Calculated properties

Crystal	Symmetry	System	Theory	Remark	Result
GaAl7P7As	Cm	-	GFN1-xTB (tight binding)	-	compression modulus 69 GPa
CdHg3Se2Te2	R3m	neutral Hg vacancy defect (next to 1 Se and 3 Te), 32-atom cell, chemical potentials of the pure elements	WC	doubtful: it includes the strain energy of another functional's geometry	E_f 1.4 eV
Ga4BP4Sb	-	(11-20)-oriented film, approximately 8 Å thick, indexed in the unit cell of the ordered structure	DFT (PBEsol)	-	calculated smallest valence-to-conduction band gap at the same k-point 0.575 eV
ScInSe2	R-3m	(11-20) surface, 9.6 Å film	DFT-LDA	-	VBM depth below vacuum 4.3 eV
Mn2IrO4	Cmmm	-	SevenNet-0 (machine-learned potential)	-	compression modulus 89 GPa
GaAl4BP6	P1	neutral P vacancy defect (site 4 of 6), 24-atom cell, chemical potentials of the pure elements	DFT (PBEsol)	-	E_f 3.1 eV
Ga8AsSb7	P2	neutral As antisite on the Ga site (site 2 of 4), 32-atom cell, chemical potentials of the pure elements	DFT (r2SCAN)	-	E_f 1.7 eV
Ti2TaMoPt4Al8	Fmm2	-	DFT (r2SCAN)	-	average distance from Ta to its 12 nearest neighbors 2.801 Å